First-principles data

formula  system  method  remark  ΔRA relative to the clean boundary [fΩ m²]  specific resistance [fΩ m²]  R̄ [%]  areal Landauer conductance [×10¹⁵ S/m²]
N-doped Σ9 (114)[1-10] symmetric tilt grain boundary in bcc W  interstitial, 2.35 solute atoms per nm²  LAK + Landauer transport  the same calculation in r2SCAN missed its lab check on pure metals' clean boundaries; the functionals differ widely on the added resistance; may not be converged  0.12  1.66  56.0  0.3369
substitutional Ag on Ru sites at the Σ3 (111)[1-10] STGB in CsCl-structured RuAl  6.49 solute atoms per nm²  PBEsol + Landauer transport  the same calculation in r2SCAN missed its lab check on pure metals' clean boundaries; the solute hardly binds there; the solute's site lies off the boundary plane; may not be converged  0.4  1.90  72.5  0.3819
Ta impurity at the fcc Ir Σ9 (221)[1-10] symmetric tilt GB  substituting for Ir, 4.51 solute atoms per nm²  LAK + Landauer transport  the same calculation in r2SCAN missed its lab check on pure metals' clean boundaries; may not be converged  0.307  0.982  65.4  0.6661
Mn at the symmetric tilt GB in hcp Ru with boundary plane (11-24) and tilt axis [1-100]  substituting for Ru, 1.55 solute atoms per nm²  LDA + Landauer transport  the same calculation in r2SCAN missed its lab check on pure metals' clean boundaries; what a magnetic solute adds depends strongly on the functional; may not be converged  -0.034  0.701  55.2  0.7884
Ag replacing Ti at the (113) twin boundary of C54-type TiSi2  1.4 solute atoms per nm², with a the shortest axis and c the longest  r2SCAN + Landauer transport  this method missed its lab check on pure metals' clean boundaries; may not be converged  0.34  2.01  54.7  0.2722
Mg_Sc substitutional defect at the Σ11 (113)/[1-10] symmetric tilt GB in L1₂ Al3Sc  0.9 solute atoms per nm²  PBEsol + Landauer transport  the same calculation in r2SCAN missed its lab check on pure metals' clean boundaries; may not be converged  -0.080  1.64  48.5  0.2961
Ag substituting for Al at the Σ5 (310)[001] symmetric tilt grain boundary in θ-CuAl2  2.2 solute atoms per nm²  r2SCAN + Landauer transport  this method missed its lab check on pure metals' clean boundaries; may include another fault beside the boundary; may not be converged  0.117  0.619  36.4  0.5882
Ta in fcc Rh (at the Σ3 (112)[1-10] STGB)  substituting for Rh, 5.65 solute atoms per nm²  LAK + Landauer transport  the same calculation in r2SCAN missed its lab check on pure metals' clean boundaries; the solute hardly binds there; the solute's site lies off the boundary plane; may not be converged  0.318  0.665  60.8  0.9142